* gas-phase reaction GeMe3(NHiPr) → GeMe3 + NHiPr: PBE0-D3(BJ) Ge-L bond length in the reactant (L = leaving ligand, bound through N) 1.841 Å, total Wiberg-Mayer bond index to the leaving ligand 0.87, relaxed force constant of the dissociating bond 313 N/m, atoms-in-molecules (AIM) charge on the leaving ligand in the reactant -0.56 e, bond snapping energy (electronic, unrelaxed fragments) 348 kJ mol⁻¹
* gas-phase reaction GeH3(NCO) → GeH3 + NCO: PBE0-D3(BJ) Ge-L bond length in the reactant (L = leaving ligand, bound through N) 1.831 Å, total Wiberg-Mayer bond index to the leaving ligand 0.80, relaxed force constant of the dissociating bond 305 N/m, atoms-in-molecules (AIM) charge on the leaving ligand in the reactant -0.66 e, bond snapping energy (electronic, unrelaxed fragments) 417 kJ mol⁻¹
* gas-phase reaction Ge(NEt2)2 → Ge(NEt2) + NEt2: PBE0-D3(BJ) Ge-L bond length in the reactant (L = leaving ligand, bound through N) 1.846 Å, total Wiberg-Mayer bond index to the leaving ligand 1.06, relaxed force constant of the dissociating bond 318 N/m, atoms-in-molecules (AIM) charge on the leaving ligand in the reactant -0.52 e, bond snapping energy (electronic, unrelaxed fragments) 298 kJ mol⁻¹
* gas-phase reaction GeCl3(NMe2) → GeCl3 + NMe2: PBE0-D3(BJ) Ge-L bond length in the reactant (L = leaving ligand, bound through N) 1.799 Å, total Wiberg-Mayer bond index to the leaving ligand 0.88, relaxed force constant of the dissociating bond 343 N/m, atoms-in-molecules (AIM) charge on the leaving ligand in the reactant -0.43 e, bond snapping energy (electronic, unrelaxed fragments) 301 kJ mol⁻¹
* gas-phase reaction GeCl2(NH2Me) → GeCl2 + MeNH2: PBE0-D3(BJ) Ge-L bond length in the reactant (L = leaving ligand, bound through N) 2.154 Å, total Wiberg-Mayer bond index to the leaving ligand 0.51, relaxed force constant of the dissociating bond 90 N/m, atoms-in-molecules (AIM) charge on the leaving ligand in the reactant 0.15 e, bond snapping energy (electronic, unrelaxed fragments) 123 kJ mol⁻¹
* gas-phase reaction GeMe3(NSi2H6) → GeMe3 + NSi2H6, NSi2H6: disilylamido: PBE0-D3(BJ) Ge-L bond length in the reactant (L = leaving ligand, bound through N) 1.872 Å, total Wiberg-Mayer bond index to the leaving ligand 0.79, relaxed force constant of the dissociating bond 285 N/m, atoms-in-molecules (AIM) charge on the leaving ligand in the reactant -0.61 e, bond snapping energy (electronic, unrelaxed fragments) 418 kJ mol⁻¹
* gas-phase reaction GeH2(NCMe) → GeH2 + MeCN, NCMe: acetonitrile: PBE0-D3(BJ) Ge-L bond length in the reactant (L = leaving ligand, bound through N) 2.085 Å, total Wiberg-Mayer bond index to the leaving ligand 0.56, relaxed force constant of the dissociating bond 79 N/m, atoms-in-molecules (AIM) charge on the leaving ligand in the reactant 0.01 e, bond snapping energy (electronic, unrelaxed fragments) 84 kJ mol⁻¹
* gas-phase reaction Ge(NH2)2 → Ge(NH2) + NH2: PBE0-D3(BJ) Ge-L bond length in the reactant (L = leaving ligand, bound through N) 1.824 Å, total Wiberg-Mayer bond index to the leaving ligand 1.10, relaxed force constant of the dissociating bond 355 N/m, atoms-in-molecules (AIM) charge on the leaving ligand in the reactant -0.56 e, bond snapping energy (electronic, unrelaxed fragments) 364 kJ mol⁻¹